DFT results

- aqueous-phase hydrolysis by H2O of the Si–O bond of the SiO_xN_y model cluster Si(OSiH₃)₂(NH₂)-OSiH₃, 3 additional explicit water molecules, pure water, associative pathway, not the lowest one found: LC-ωPBE-D3(BJ)/SMD//B3LYP-D4 (remark: this method missed its lab check) maximum Gibbs energy rise from the reactants or any minimum to a later transition state at 25 °C 81.6 kJ/mol
- Si-Si bond cleavage in SiH(SiH₃)F-SiH₃ (a cluster model of silicon) by OH⁻ in aqueous solution, with 3 extra explicit water molecules and 1 M etchant, via an associative route: DLPNO-CCSD(T)/CBS//B3LYP-D4 plus ωB97M-V/SMD solvation (remark: this method missed its lab check; rough, as its top isn't a saddle) maximum Gibbs energy rise from the reactants or any minimum to a later transition state at 25 °C 42.2 kJ/mol, per-bond log10 TST rate (rate in s⁻¹) for 1 M etchant at T = 25 °C 5.4
- aqueous cleavage of the Sn-O bond of Sn(OH)3-OGa(OH)2(H2O) (a cluster model of an oxide of In, Ga, Zn or Sn, such as IGZO or ITO) by F⁻, 3 extra explicit H2O, [etchant] = 1 M, incoming ligand coordinates to the metal first: ωB97M-V/SMD//B3LYP-D4 (remark: this method missed its lab check; the metal has fewer neighbors than in many solids, so may react far more easily than its film; the metal may hold too few waters; ωB97M-V's barriers on metals are below measured ones; forms with a further bridge, which can be much lower, were left out) maximum Gibbs energy rise from the reactants or any minimum to a later transition state at 25 °C 47.2 kJ/mol, per-bond log10 TST rate (rate in s⁻¹) for 1 M etchant at T = 25 °C 4.5
- the aqueous cleavage of the Si-O bond of Si(OSiH3)(CH3)2-OSiH3 (a cluster model of a low-k organosilicate) by water, 3 further explicit waters, in pure water, associative path: r2SCAN-D4/SMD//B3LYP-D4 (remark: this method missed its lab check) maximum Gibbs energy rise from the reactants or any minimum to a later transition state at 25 °C 122.2 kJ/mol, decadic logarithm of the Eyring–Polanyi rate per bond in s⁻¹ at 25 °C in neat water -8.6